{"compound": "OH-terminated α-cristobalite SiO2(101) bearing 4.9 single Si–OH groups per square nanometer", "system": "surface O atom (bonded to Si, and to Co of the adsorbate; 0.3 Å below the adsorbate-free surface's top heavy atom) beside the adsorbed product of the step O-Co(C5H5)* + H2O2 → O-Co(OOH)* + CpH (earlier: CoCp2 binds at O-H and loses Cp as CpH), at a coverage of 0.61/nm²", "method": "HSE06 ΔSCF on r2SCAN+rVV10 geometries", "remark": "its lab check passed, but had no case like this; the product may have lower forms", "O 1s binding energy (referenced to the vacuum level of the adsorbate-free surface, calibrated to one measured line) [eV]": 536.20, "O 1s core-level shift with respect to the substrate line [eV]": -1.75}
{"compound": "InAs (F-43m) with Hg on 1.56% of the In sites (2.8×10²⁰ cm⁻³)", "system": "periodic array of neutral dopants, at the undoped r2SCAN+rVV10 lattice, no spin-orbit coupling", "method": "r²SCAN", "remark": "not checked against measurements", "shift of the valence band maximum on doping, referenced to the host atomic cores [eV]": 0.066, "spectral weight retained by the valence band edge [%]": 93, "mercury character of the valence band edge [%]": 2.6, "energy shift of the bottom of the conduction band on doping, with the cores of the host atoms lined up [eV]": 0.018, "CBM spectral weight [%]": 100, "Hg share of the CB edge [%]": 0.6}
{"compound": "(-111) facet of monoclinic HfO2 hydroxylated to 2.3 terminal and 2.3 bridging OH sites per nm²", "system": "band of the symmetric Hf-O stretch of OH bonded to two Hf (2 modes per cell) at the reacting site before the step O-H* + O-Hf(OH)3* → (O)2Hf(OH)2* + H2O (earlier: HfCl4 binds at O-H and loses Cl as HCl, then H2O replaces the grafted group's Cl with OH, releasing HCl (three times)), 1.3 nm² surface cell", "method": "GGA-PBEsol", "remark": "such values missed their lab check in r2SCAN+rVV10; less sure, as it couples to atoms that were held", "intensity-weighted average harmonic wavenumber [cm⁻¹]": 490}
{"compound": "α-Al2O3", "space_group": "R-3c", "system": "Y on Al's site next to a vacancy of O, charge -1, spin 1/2, about C1 symmetry, nucleus: O with 4 Al at 1.84 to 2.07 Å, 3.19 Å from the atom with the most spin", "method": "DD-PBE0 on HSE06 geometries", "isotropic ¹⁷O HFCC [MHz]": -51.9, "¹⁷O anisotropic HFCC A_aniso (A∥ = A_iso + 2A_aniso) [MHz]": -6.09, "e²qQ/h for ¹⁷O [MHz]": 2.51, "site spin magnetisation (Voronoi-cell integration) [electrons]": 0.053}
{"compound": "Ru(0001), with a quarter layer of O in hcp hollows (2×2)", "system": "surface O atom (bonded to 3 Ru, and to Ru of the adsorbate; 0.1 Å above the adsorbate-free surface's top heavy atom) beside intact adsorbed (benzene)(1,3-cyclohexadiene)ruthenium, coverage 0.99 per nm²", "method": "r2SCAN ΔSCF on r2SCAN+rVV10 geometries", "remark": "its lab check passed, but had no case like this; partly dissociated, with a bond stretched by over 18%; at best metastable, as a reacted form is lower", "O 1s core-level binding energy relative to E_F (calibrated against one experimental peak) [eV]": 530.30}
{"compound": "InAlP2 in the P-4m2 structure with 3.12% substitution of In by Be (3.4×10²⁰ cm⁻³)", "system": "ordered alloy, periodically repeated neutral dopants, lattice constants fixed at the undoped r2SCAN values", "method": "r²SCAN", "remark": "the same calculation in HSE06 missed its lab check", "SOC-induced change in optical effective mass (undoped host, rigid bands, same hole concentration) [%]": 3}
{"compound": "the gas-phase reaction SiMe3(OAc) → SiMe3 + OAc", "method": "a collision-limit estimate on ωB97M(2)//PBE0-D3(BJ)", "remark": "not checked against measurements", "common logarithm of an upper bound on the high-pressure-limit rate constant in s⁻¹ at 200 °C": -37.8}
{"compound": "amorphous-phase InGaZnO4", "system": "O atom (bonded to 1 In and 2 Zn; 3.32 Å from the defect) at an O vacancy (charge +2; the missing O was bonded to 4 Zn; nearest metals Zn at 2.3 Å, Zn at 2.4 Å, Zn at 2.4 Å, Zn at 3.3 Å and Zn at 3.4 Å)", "method": "r²SCAN", "remark": "such values missed their lab check; a learned potential made the glass; the sign means little, as η is near 1", "¹⁷O NMR quadrupolar coupling parameter C_Q [MHz]": 4.20, "asymmetry parameter of the nuclear quadrupole interaction": 0.91}
{"compound": "BH3* → BH2* + H* on Ir(211) already carrying 3.7 × 10¹⁴ B adatoms/cm²", "system": "supercell area of 1.09 nm²", "method": "optB88-vdW//rev-vdW-DF2", "remark": "not checked against measurements; a bond is so stretched that an adsorbate may be little more than its pieces; an adsorbed state may be short-lived", "ΔE_r (each adsorbed species calculated separately) [eV]": 0.13}
{"compound": "substitutional Ni at a site 1.4 Å below the Mo(100) surface", "method": "rev-vdW-DF2", "remark": "this method missed its lab check on pure metals; reference state: run without spin, though it may be magnetic", "ΔE_seg (this site minus the equivalent site at 4.6 Å depth) [eV]": -0.38}
{"compound": "beta-gallium oxide", "system": "silicon–lithium defect pair (Si_Ga–Li_Ga), q = -1, 4-fold and 6-fold coordinated Ga sites, host Ga–O bond lengths 1.84–1.87 Å and 1.94–2.07 Å, respectively", "method": "r²SCAN", "remark": "such values missed their lab check", "initial-state O 1s core-level binding energy shift relative to the pristine crystal for an atom 0.9 Å from the defect center [eV]": -0.60, "initial-state O 1s core-level binding energy shift relative to the pristine crystal for an atom 2.2 Å from the defect center [eV]": 0.19, "initial-state O 1s core-level binding energy shift relative to the pristine crystal for an atom 2.3 Å from the defect center [eV]": -1.36, "initial-state O 1s core-level binding energy shift relative to the pristine crystal for an atom 2.4 Å from the defect center [eV]": -1.05, "initial-state O 1s core-level binding energy shift relative to the pristine crystal for an atom 2.8 Å from the defect center [eV]": 0.15, "initial-state O 1s core-level binding energy shift relative to the pristine crystal for an atom 3.0 Å from the defect center [eV]": -0.12}